DFT results

trigonal Pd2Al3 in P-3m1, trigonal, Ni2Al3-type (D5₁₃), relaxed shear on (11-20) along [0001] by RPBE (remark: the indices depend on the axes' setting, which may be turned 180° about c from the usual one) → τ_true(γ = 16.4%) 7.38 GPa, τ_true(γ = 17.5%) 7.29 GPa, τ_true(γ = 21%) 1.78 GPa
corundum (Al2O3), technetium dopant on an aluminum site, charge +1, spin 3/2, about C3 symmetry, nucleus: Al with 6 O at 1.84 to 1.99 Å, 3.56 Å from the atom with the most spin, mean of 3 alike by DD-PBE0 on HSE06 geometries (remark: the isotropic part lacks core polarization) → ²⁷Al Fermi contact coupling A_iso 3.12 MHz, ²⁷Al dipolar hyperfine coupling b (A∥ = a_iso + 2b) 0.69 MHz
one Ti atom in Mo(111) (substitutional site, top surface layer) by BEEF-vdW on rescaled rev-vdW-DF2 geometries (remark: the same calculation in rev-vdW-DF2 missed its lab check on pure metals) → substitutional energy of Ti at the Mo site (μ_Ti and μ_Mo from the pure solids) -0.76 eV, E_seg (vs. equivalent site 5.2 Å deep, negative when this site is preferred) -0.20 eV
anatase TiO2, vacant titanium site, M_tot = 1 μ_B at q = -3, M_tot = 0 μ_B at q = -4 by DD-r²SCAN (remark: one charge is never the lowest (negative U); from an extrapolated curve; such barriers missed their lab check, and real ones can be far lower) → Eb (Marcus), electron capture, q = -3 0.21 eV